Simulation summary

At the r2SCAN level, Ti2Ir2In (P4/mbm) shows a magnitude of e²qQ/h at the Ir site of 209 MHz and a frequency of the uppermost Ir NQR line of 107 MHz.
At the r²SCAN shifted to the HSE06 gap level, NaTi2N3 (Cmcm) shows a photon energy at which the direct absorption coefficient reaches 10 μm⁻¹ of 2.78 eV.
According to r2SCAN, the 197Au Mössbauer spectrum of V3AuC2 (P63/mmc) has a QS(Au) of -1.74 mm/s, an electric field gradient Vzz at Au of -16.4 ×10²¹ V/m² and a η of the EFG at Au of 0.00.
At the r²SCAN with spin–orbit coupling level, hole transport in Mo2TeSe2S (P3m1) (remark: The undoped crystal's own electrons and holes change the coefficient by 10 μV/K or more up to 10²⁰ per cm³ at 300 K, up to 10²⁰ at 600 K and up to 10²¹ at 900 K, and the second set's often at heavier doping and lower temperature too. Those values hang on the overlap, and on giving electrons and holes the same relaxation time. r2SCAN can close a real gap. HSE06 gives these bands no gap) shows a thermopower S with 1e+18 carriers/cm³ at 600 K of 11 μV K⁻¹ and a thermopower S with 1e+19 carriers/cm³ at 600 K of 14 μV K⁻¹.
At the r2SCAN level, MgNiPt2 (P4/mmm) shows an electric field gradient Vzz at Pt of 7.17 ×10²¹ V/m² and a η of the EFG at Pt of 0.90.
At the r2SCAN level, Ti2CrGa (P4/mmm) shows a mean spins by Hirshfeld partitioning (Cr) of 1.05 μB.
At the r2SCAN level, Nb3Mo2Au (P4/mmm) shows a magnitude of e²qQ/h at the Au site of 192 MHz and a frequency of the uppermost Au NQR line of 95.9 MHz.
According to r²SCAN+rVV10, GaAsO4(01-12) covered by WC(11-20) has an interface dipole potential step ΔV of -0.40 eV.
At the r²SCAN with spin–orbit coupling level, ScVO3 (R-3) shows a MAE density of -0.35 MJ/m³ and a magnetocrystalline energy of -0.12 meV per magnetic atom.
According to r²SCAN+rVV10, Fd-3m C(110) on Pnma YF3(010) has a work of separation (WoS) of 0.30 J/m^2 and an interface dipole potential step ΔV of -0.07 eV.
At the r2SCAN level, SrLa3Ir (Imma) shows an electric field gradient Vzz at Ir of -17.7 ×10²¹ V/m² and a η of the EFG at Ir of 0.10.
According to r2SCAN, BaAuF6 (P-1) has a magnitude of e²qQ/h at the Au site of 327 MHz and a frequency of the uppermost Au NQR line of 164 MHz.
At the HSE06 with spin–orbit coupling level, hole transport in copper indium disulfide (R3m) shows a peak τ-scaled power factor σS²/τ at room temperature of 10 ×10¹⁰ W/(m K² s), a peak τ-scaled power factor σS²/τ at 600 K of 27 ×10¹⁰ W/(m K² s) and a peak τ-scaled power factor σS²/τ at 900 K of 43 ×10¹⁰ W/(m K² s).
According to r²SCAN with HSE06 band edges, a F_O center in Ba3Nb2O2(PO4)4 (P-1) (Wyckoff site 2i, x = 0.23, y = 0.57, z = 0.6) (remark: further charges may be stable) has a (0/+1) CTL below the CBM of 1.20 eV.
At the r2SCAN level, SrAu4ZnIn (I-4m2) shows an electric field gradient Vzz at Au of 12.0 ×10²¹ V/m² and a η of the EFG at Au of 0.07.
According to r²SCAN with spin–orbit coupling, Co2NiAl (I-4m2) has an orbital contribution to the Al magnetic moment with spins oriented along the c axis of -0.002 Bohr magnetons, a Ni orbital moment for magnetization along the a axis of 0.030 Bohr magnetons and an Al orbital moment for magnetization along the a axis of -0.002 Bohr magnetons.
According to r2SCAN, the Mössbauer signal from 197Au nuclei in La8Au2Al (Imm2) has a η of the EFG at Au of 0.81.
According to r²SCAN with HSE06 band edges, a C_i center in baddeleyite-type hafnium(IV) oxide (growth conditions most conducive to defect formation) (remark: further charges may be stable) has a formation energy at the VBM for charge state +3 of -2.30 eV and a formation energy at the VBM for charge state +2 of -0.95 eV.
According to r2SCAN, Rb5AuO (C2/c) has an electric field gradient Vzz at Au of -4.44 ×10²¹ V/m², a η of the EFG at Au of 0.09, a magnitude of e²qQ/h at the Au site of 58.8 MHz and a frequency of the uppermost Au NQR line of 29.4 MHz.
At the r²SCAN with spin–orbit coupling level, skippenite (Bi2TeSe2) (R-3m) (remark: The undoped crystal's own electrons and holes change the coefficient by 10 μV/K or more up to 10¹⁹ per cm³ at 300 K, up to 10²⁰ at 600 K and up to 10²⁰ at 900 K, and the second set's often at heavier doping and lower temperature too. Those values, of which some even have their sign reversed, hang on the gap, and on giving electrons and holes the same relaxation time. r2SCAN usually makes a gap too narrow. HSE06 gives these bands a gap of 0.19 eV) shows a Sa (undoped, 900 K) of -42 μV K⁻¹.
According to r²SCAN+rVV10, Ba6AuP2N (P2_1/c) has an electric field gradient Vzz at Au of -42.0 ×10²¹ V/m², a η of the EFG at Au of 0.19, a magnitude of e²qQ/h at the Au site of 556 MHz and a frequency of the uppermost Au NQR line of 280 MHz.
According to r²SCAN with spin–orbit coupling, FePd3Zn2 (P4/mmm) has a MAE density of -0.55 MJ/m³ and a magnetocrystalline energy of -0.29 meV per magnetic atom.
According to r2SCAN, BaVS3 (Cc) has a saturation magnetization of 0.098 T.
According to r²SCAN+rVV10, Ba5Ga2N4 (Cmce) has a heat of formation of -0.65 eV atom⁻¹.
According to r²SCAN+rVV10, glassy SbSeS (atomic ratio Sb:Se:S = 37:51:12) has an average coordination number of 2.460.
According to r2SCAN, Ag4Au5 (I4/mmm) has a η of the EFG at Ag of 0.19.
According to r²SCAN+rVV10, the Mössbauer signal from 197Au nuclei in HgAuUTe3 (Cmcm) has a QS(Au) of -1.58 mm/s, an electric field gradient Vzz at Au of -13.9 ×10²¹ V/m² and a η of the EFG at Au of 0.69.
At the r2SCAN level, the 197Au Mössbauer spectrum of Y2AuGa7 (P4mm) shows a QS(Au) of -0.44 mm/s, an electric field gradient Vzz at Au of -4.11 ×10²¹ V/m² and a η of the EFG at Au of 0.00.
At the r2SCAN level, the Mössbauer signal from 197Au nuclei in IrAu2Zn8 (Immm) shows a QS(Au) of 1.28 mm/s, an electric field gradient Vzz at Au of 11.8 ×10²¹ V/m² and a η of the EFG at Au of 0.40.
At the r2SCAN level, CrIr4Ga3 (P4/mmm) shows an electric field gradient Vzz at Ir of -3.32 ×10²¹ V/m² and a η of the EFG at Ir of 0.16.
According to r²SCAN+rVV10 and r²SCAN, AuIn5Te8 (C2) has a hole-polaron mass m_pol of 0.30 mₑ.
At the r2SCAN level, TiHg2Cd (P4/mmm) shows an electric field gradient Vzz at Hg of 18.7 ×10²¹ V/m² and a η of the EFG at Hg of 0.20.